Computed values

Within PBE, InAlO3 [R3m, #160] ((0001) biaxial strain, ε = +1.2%) is found to have an E(ε) − E(0) of 2.819 meV atom⁻¹ and a mean in-plane normal stress in the tension-positive convention of 3.727 GPa. CsCl-type ScRu ((001)-plane biaxial strain: +1%, cell clamped out of plane) was studied in PET-MAD-S 1.6 (machine-learned potential), where its E(ε) − E(0) equals 3.191 meV atom⁻¹ and its mean in-plane normal stress in the tension-positive convention equals 3.009 GPa. graphite (C) [P6_3/mmc, #194] (uniaxial strain ∥ [11-20]: -1.5%) was studied in LDA, where its E(ε) − E(0) equals 6.401 meV atom⁻¹ and its tension-positive uniaxial stress equals -16.05 GPa. Within MACE-MPA-0 (machine-learned potential), Ti2Cd [I4/mmm] (-0.8% biaxial strain in the (001) plane) is found to have an E(ε) − E(0) of 1.010 meV atom⁻¹ and a mean in-plane normal stress in the tension-positive convention of -1.131 GPa. Within LDA, B2NP [Cm, #8] (uniaxial strain ∥ [010]: -0.75%) is found to have an E(ε) − E(0) of 0.781 meV atom⁻¹ and a tension-positive uniaxial stress of -3.608 GPa. Within PBEsol+D3, InAl2P2As [I-4m2, #119] ((001) biaxial strain, ε = -3%) is found to have an E(ε) − E(0) of 14.25 meV atom⁻¹ and a mean in-plane normal stress in the tension-positive convention of -3.458 GPa. Within r2SCAN+D3(BJ), MgO [Fm-3m] (-2.4% biaxial strain in the (001) plane) is found to have an E(ε) − E(0) of 14.14 meV atom⁻¹ and a mean in-plane normal stress in the tension-positive convention of -10.66 GPa. HfSiC2 [P-4m2] (-1% biaxial strain in the (001) plane) was studied in r2SCAN, where its E(ε) − E(0) equals 2.439 meV atom⁻¹ and its mean in-plane normal stress in the tension-positive convention equals -2.875 GPa. Within PET-OMat-S (machine-learned potential), purple plague (AuAl2) ((110) biaxial strain, ε = -0.8%) is found to have an E(ε) − E(0) of 0.417 meV atom⁻¹ and a mean in-plane normal stress in the tension-positive convention of -0.495 GPa. tetragonal PbTiO3 [P4mm] (-3% biaxial strain in the (001) plane, other dimensions held) was studied in LAK (remark: doubtful: it relaxed to a cell whose proportions differ from the given one's by over 8%), where its E(ε) − E(0) equals 25.79 meV atom⁻¹ and its mean in-plane normal stress in the tension-positive convention equals -10.68 GPa. Within PBEsol, rhombohedral Sb (+1% [1-100] uniaxial strain, lateral dimensions fixed) is found to have an E(ε) − E(0) of 0.874 meV atom⁻¹ and a tension-positive uniaxial stress of 0.951 GPa. B2NAs [P-4m2] (-1.5% uniaxial strain along [110]) was studied in PBEsol, where its E(ε) − E(0) equals 2.184 meV atom⁻¹ and its tension-positive uniaxial stress equals -4.920 GPa.